rev-vdW-DF2//r2SCAN+rVV10 gives the reaction Ga-O-H* + Ti(OMe)4 → Ga-O-Ti(OMe)3* + MeOH (next cycle's ligand exchange; following O-H* + GaMe3 → O-GaMe2* + CH4 and then O-GaMe2* + H2O → O-GaMe(OH)* + CH4 and then O-GaMe(OH)* + H2O → O-Ga(OH)2* + CH4; the grafted Ga is bonded to one O and one OH of the surface) on α-cristobalite SiO2(101) with a single-silanol surface concentration of 4.9 × 10¹⁴ cm⁻² (in-plane supercell area of 1.63 nm²) (remark: not checked against measurements; includes a rearrangement of the surface; other bonds change too; the reference surface relaxed to a lower form; the starting fragment isn't quite the equation's) an E_ads before reaction (negative = bound) of -1.37 eV. HSE06-D3(BJ)//r2SCAN+rVV10 with a CCSD(T) cluster correction predicts that the etch step (*N)2SiF2 + Cl(g) → (*N)SiClF2 + *N• (Cl• breaking the Si-N back bond, from the Si side; once the site has reacted with 1 HF; the site also has a dative bond to *NH2) on F/NH-terminated β-Si3N4(0001) (6.0 F/nm², 6.0 NH/nm²) (surface area of 1.50 nm² per cell) (remark: not checked against measurements; the gas has taken charge in one state, which semilocal DFT tends to put too low; without the halogen atom's spin-orbit coupling) has a reactant adsorption energy before reaction (negative means binding) of 0.05 eV. HSE06-D3(BJ)//r2SCAN+rVV10 with a ωB97M-V cluster correction predicts that the reaction GeH2(g) + Cl* → GeH2Cl* (insertion in a surface bond) at a surface Si atom on chlorine-terminated Si(111) surface (in-plane supercell area of 1.15 nm²) (remark: not checked against measurements) has an E_ads before reaction (negative = bound) of -0.29 eV and an energy of reaction from isolated reactants to product of -1.58 eV. HSE06-D3(BJ)//r2SCAN+rVV10 gives the reaction GeH3Cl(g) → GeH3* + Cl* (dissociative adsorption) at the two atoms of one dimer (bare Ge and bare Ge) on otherwise hydrogen-covered germanium (001)-(2×1) surface (A = 2.56 nm² per surface cell) (remark: not checked against measurements) a reactant adsorption energy (negative if bound) of -0.76 eV and an energy of the product relative to the separated reactants of -2.15 eV. r2SCAN+rVV10 predicts that the reaction O-SnBr3* + H2O → O-SnBr2(OH)* + HBr (co-reactant's ligand exchange; following O-H* + SnBr4 → O-SnBr3* + HBr; the grafted Sn is bonded to three O of the surface) on non-crystalline InGaZnO4 with 6.9 surface OH per nm² (A = 1.16 nm² per surface cell) (remark: not checked against measurements; one patch of a glass that a learned potential made) has a reactant adsorption energy (negative if bound) of -1.16 eV and a reaction energy from separated reactants to separated products, best site found of 0.32 eV. RPBE//r2SCAN+rVV10 gives the ligand transfer F* + Sn(acac)2 → acac* + SnF(acac), which hands acac to a top Ca atom (originally bonded to 7 F) on CaF2(111) surface (surface area of 1.52 nm² per cell) (remark: not checked against measurements) a reactant adsorption energy before reaction (negative means binding) of 0.69 eV, a reaction energy at infinite separation of both reactants and products of 0.47 eV, a reaction energy from the separated reactants to the adsorbed products, before desorption of 0.67 eV and an E_des of the gaseous product of -0.20 eV. RPBE//r2SCAN+rVV10 predicts that the ligand transfer F* + AlCl2(CH3) → Cl* + AlFCl(CH3), which hands Cl to a top Sn atom (originally bonded to 6 F) on SnF4(001) surface (surface area of 1.65 nm² per cell) (remark: not checked against measurements) has a reactant adsorption energy before reaction (negative means binding) of -0.81 eV, a reaction energy at infinite separation of both reactants and products of -0.43 eV, a reaction energy from the separated reactants to the adsorbed products, before desorption of -0.58 eV and an E_des of the gaseous product of 0.14 eV. HSE06-D3(BJ)//r2SCAN+rVV10 gives the reaction SiH3CH3(g) → SiH2CH3* + H* (dissociative adsorption; SiH2CH3 goes to the C atom and H to the Si atom) at two bonded surface atoms (bare Si and bare C) on otherwise H-covered 4H-SiC(11-20) (1.07 nm² cell) (remark: not checked against measurements) an E_ads before reaction (negative = bound) of -0.73 eV and an energy of reaction from isolated reactants to product of -2.98 eV. RPBE//r2SCAN+rVV10 predicts that the reaction Mg(C5H5)2(g) + H* → MgC5H5* + C5H6(g) (exchange with a surface group; the molecule's C atom bonds to the surface group's H atom, and the rest of the molecule stays on the surface) at a surface N atom on InN(000-1) with adsorbed H (0.75 ML H coverage, 1.30 nm² surface cell) (remark: not checked against measurements) has a reactant adsorption energy (negative if bound) of 0.29 eV, an E_rxn (separated products vs. separated reactants) of 0.46 eV, a reaction energy from separated reactants to adsorbed products, before desorption of 1.29 eV and a product desorption energy of -0.83 eV. r2SCAN+rVV10 predicts that the etch step O3(g) → O (on 1 S) + O2 (near the surface, with no covalent bond to it) (O3 breaking its O-O bond) on monolayer MoS2 (1.40 nm² cell) (remark: not checked against measurements) has a reactant adsorption energy before reaction (negative means binding) of -0.26 eV. RPBE//r2SCAN+rVV10 gives the reaction O-AlH2(NEtMe2)* + H2O → O-AlH(OH)(NEtMe2)* + H2 (co-reactant's ligand exchange; following O-H* + AlH3(NEtMe2) → O-AlH2(NEtMe2)* + H2; the grafted Al is bonded to one O and one OH of the surface) on hydroxylated α-Al2O3 substrate, (0001) face, bridging OH site density 15.3 nm⁻² (A = 1.37 nm² per surface cell) (remark: not checked against measurements) a reactant adsorption energy (negative if bound) of -0.16 eV. rev-vdW-DF2//r2SCAN+rVV10 predicts that the ligand transfer F* + ZrCl4 → Cl* + ZrFCl3, which hands Cl to a top Li atom (originally bonded to 5 F) on LiF(100) surface (surface area of 1.18 nm² per cell) (remark: not checked against measurements) has a reactant adsorption energy before reaction (negative means binding) of -0.76 eV and a reaction energy at infinite separation of both reactants and products of 0.16 eV. RPBE//r2SCAN+rVV10 gives the ligand transfer F* + AlCl(CH3)2 → Cl* + AlF(CH3)2, which hands Cl to the added Zr atom (originally bonded to 6 F) on β-ZrF4(100) bearing one additional ZrF4 unit (surface area of 1.54 nm² per cell) (remark: not checked against measurements) a reactant adsorption energy before reaction (negative means binding) of -0.47 eV, a reaction energy at infinite separation of both reactants and products of 0.25 eV, a reaction energy from the separated reactants to the adsorbed products, before desorption of -0.08 eV and an E_des of the gaseous product of 0.33 eV. HSE06-D3(BJ)//r2SCAN+rVV10 gives the reaction O-TiF3* + H2O → O-TiF2(OH)* + HF (co-reactant's ligand exchange; following O-H* + TiF4 → O-TiF3* + HF; the grafted Ti is bonded to one O and one OH of the surface) on hydroxylated anatase TiO2(001), with 4.7 terminal OH per nm² (1.28 nm² cell) (remark: not checked against measurements) a reactant adsorption energy (negative if bound) of -0.62 eV, an E_rxn (separated products vs. separated reactants) of 0.43 eV, a reaction energy from separated reactants to separated products, best site found of 0.16 eV, a reaction energy from separated reactants to adsorbed products, before desorption of 0.05 eV and a product desorption energy of 0.37 eV. RPBE//r2SCAN+rVV10 predicts that the reaction O-ZnEt* + H2O → O-Zn(OH)* + C2H6 (co-reactant's ligand exchange; following O-H* + ZnEt2 → O-ZnEt* + C2H6; the grafted Zn is bonded to one O and one OH of the surface) on hydroxylated monoclinic HfO2(-111), with 2.3 terminal OH and 2.3 bridging OH per nm² (1.31 nm² cell) (remark: not checked against measurements) has a reactant adsorption energy (negative if bound) of -0.69 eV, an E_rxn (separated products vs. separated reactants) of -1.05 eV, a reaction energy from separated reactants to adsorbed products, before desorption of -0.92 eV and a product desorption energy of -0.13 eV. r2SCAN+rVV10 predicts that the etch step *AsH + HI(g) → I (on 2 Ga) + *AsH-H (HI splitting its H-I bond) on GaAs(100)-(2×2) with As–As dimers on top, one H per dimer (surface area of 1.28 nm² per cell) (remark: not checked against measurements) has a reactant adsorption energy before reaction (negative means binding) of -0.39 eV and an E(product) − E(separated reactants) of -0.94 eV.